compound  symmetry  system  functional  remark  result
substitutional nitrogen impurity (N_O) in amorphous In-Ga-Zn-O of composition In:Ga:Zn = 3:1:2  -  at an O site originally bonded to In at 2.07 Å, In at 2.13 Å, In at 2.15 Å  HSE06  a learned potential made the glass; not checked against measurements, and a related check on crystals missed; one site in one model; includes a lasting rearrangement of the glass  transition level (-1/+1) above Ev 2.22 eV
atomic Br adsorbed on hydroxylated monoclinic HfO2(-111), with 2.3 terminal OH and 2.3 bridging OH per nm²  -  coverage 0.76 per nm²  RPBE-D3//r²SCAN+rVV10  not checked against measurements  ΔE_ads (negative means binding) -0.84 eV; E(adsorbate/surface) − E(surface) − ½E(Br2) 0.28 eV
low-density non-crystalline InGaZnO4 (mass density 5.53 g/cm³)  -  O atom (bonded to 1 In and 3 Zn; 2.46 Å from the defect) at an O vacancy holding one H (charge +1; as H on metal; the missing O was bonded to 1 Ga and 2 Zn; nearest metals Ga at 1.7 Å, Zn at 1.8 Å, Zn at 2.4 Å, Zn at 3.3 Å and Zn at 3.4 Å)  r²SCAN  not checked against measurements; a learned potential made the glass; without the cell's charged background, about 0.2 eV higher per unit of positive charge; with the core hole its sign may differ  O 1s binding energy shift in the initial-state approximation, relative to the O mean in the pristine film -0.06 eV; initial-state O 1s core-level binding energy shift relative to the same atom in the defect-free structure 0.34 eV
dissociation of adsorbed Mo(OH)F4 into adsorbed MoOF4 and H on Mo(110)  -  -  r²SCAN+rVV10//rev-vdW-DF2  this method puts whole depositions too far uphill  reaction energy at infinite separation of the adsorbed species -0.75 eV
chlorine-passivated (2×1) reconstruction of the germanium (001) surface, outside the reaction site  -  reaction Si2H6(g) → SiH3* + SiH3* (dissociative adsorption) at the two atoms of one dimer (bare Ge and bare Ge), 2.56 nm² cell  transition-state theory on r²SCAN+rVV10  this method missed its lab check on barriers; the saddle may be that of another motion  log10 of the number of barrier crossings per second per free site from the gas at 1 Torr, 300 °C 4.3; log10 of the number of barrier crossings per second per free site from the gas at 1 Torr, 400 °C 4.0; log10 of the number of barrier crossings per second per free site from the gas at 1 Torr, 500 °C 3.7; log₁₀ of the first-order rate constant for reaction from the adsorbed state, in s⁻¹, at 300 °C 7.9; log₁₀ of the first-order rate constant for reaction from the adsorbed state, in s⁻¹, at 400 °C 8.7; log₁₀ of the first-order rate constant for reaction from the adsorbed state, in s⁻¹, at 500 °C 9.2
quartz (silica)  P3221  hydrogen-gallium pair (H(i)–Ga(Si)), net spin 0 μB at charge 0 and 1 μB at charge -1  HISS  it has rearranged away from the named sites; one charge is never the lowest (negative U); from an extrapolated curve; such values missed their lab check  reorganisation energy λ for q = -1, starting at the q = 0 equilibrium geometry 3.37 eV
hydrogen transfer from adsorbed Ta(CH3O)2(NH) to the N-terminated ε-TaN(10-11) surface to form adsorbed Ta(CH3O)2N  -  -  r²SCAN+rVV10//rev-vdW-DF2  this method puts whole depositions too far uphill  reaction energy at infinite separation of the adsorbed species -0.75 eV
Co(H2O2)(O2)(H2O)4⁺ (aq)  -  octahedral, quintet, ligand bound by 1 O and 1 OH, protonated at O and coordinated O; ligand, in any protonation state: peroxide  ωB97M-V/SMD//B3LYP-D4 with no outer waters  a ligand is largely a radical, so the oxidation state is only formal  energy of the highest occupied molecular orbital -8.960 eV; LUMO energy (may be a diffuse state) -0.144 eV; continuum solvation energy -414.6 kJ/mol; electric dipole moment with respect to the center of mass 15.75 D
gaseous Ti(SiH3)4  -  name: tetrakis(silyl)titanium  CCSD(T)//ωB97X-D3(BJ)  not checked against measurements; spin-contaminated  IE_v 8.94 eV
clean Si(001)-(2×1) apart from the reaction site  -  reaction SbH* → Sb* + H* (decomposition of an adsorbed fragment; the group's H moves to a surface Si atom that is two bonds from its site) bridging the two atoms of one dimer (Si and Si), 2.36 nm² cell  r²SCAN+rVV10  -  ZPVE correction to the activation barrier -0.05 eV; ZPE correction to the reaction energy 0.04 eV
bare (110) surface of rutile SnO2  -  Cl atom (bonded to Sn of the surface) of the adsorbed product of the step MoO2Cl2 → MoO2Cl* + Cl*, coverage 0.78 per nm²  PBEsol ΔSCF on r²SCAN+rVV10 geometries  its lab check passed, but had no case like this; the product may have lower forms  Cl 2p3/2 XPS peak position on a binding-energy scale zeroed at the adsorbate-free surface's vacuum level and calibrated with one measured line 204.07 eV
a shorted capacitor of polar (Pca21) ZrO2 (001) between Zr(0001) electrodes  -  8 cation planes thick, hcp Zr strained to fit the film, abrupt single-domain model, polarization counted from cubic fluorite, at the interface that the polarization points away from  r²SCAN+rVV10  not checked against measurements; the electrode is strained by up to 6.2%; an electrode reconstructed  d_int (last cation plane of the film to first plane of the electrode) 2.80 Å; corrugation of the electrode plane nearest the film 1.05 Å; net Bader charge on the half of the electrode adjacent to the interface 6.09 e/nm²; mean QTAIM charge of the outermost O atoms in the film -1.40 e; maximum vertical offset Δz of the film's O from its outermost cations (positive toward the electrode) 1.69 Å
cubic BAs  F-43m  Cr on B's site, charge +1, 2 unpaired electrons, no free-carrier scattering, 1e20 defects/cm³  PBEsol (partly with r²SCAN force constants) + T-matrix and Boltzmann transport  the same calculation in r2SCAN missed its lab check on dopants that give free carriers; leaves out scattering by the defect's spin or reorientation; from a small supercell, whose images affect the defect strongly  lattice contribution to the thermal conductivity at 200 K 161 W m-1 K-1; lattice contribution to the thermal conductivity at 400 K 105 W m-1 K-1; lattice contribution to the thermal conductivity at 600 K 83.7 W m-1 K-1
reaction Mo(CH3NCH2)(N(CH3)2)* → Mo(N(CH3)2)* + CH3NCH2* on Si-terminated tetragonal MoSi2(112)  -  -  r²SCAN+rVV10//rev-vdW-DF2  the same calculation in rev-vdW-DF2 missed its lab check  activation energy from the adsorbed reactant 1.38 eV
4H-SiC(000-1) with bilayer-height steps and H termination away from the reaction site  -  reaction SiH3* + H* → SiH2* + H2(g) (elimination from an adsorbed fragment; the group's H leaves with the other site's H) at an atom of a step's edge and the lower terrace's nearest (Si-SiH3 and C-H), 2.62 nm² cell  transition-state theory on rev-vdW-DF2//r²SCAN+rVV10  not checked against measurements  log10 of the rate constant in s⁻¹ at 1100 °C 2.0; log10 of the rate constant in s⁻¹ at 1350 °C 3.6; log10 of the rate constant in s⁻¹ at 1600 °C 4.9
gas-phase reaction e + TiF(NH2) → Ti(NH2) + F⁺ + 2e  -  -  r²SCAN-D4//ωB97X-D3(BJ)  not checked against measurements  thermochemical reaction threshold ΔE(0 K) 24.05 eV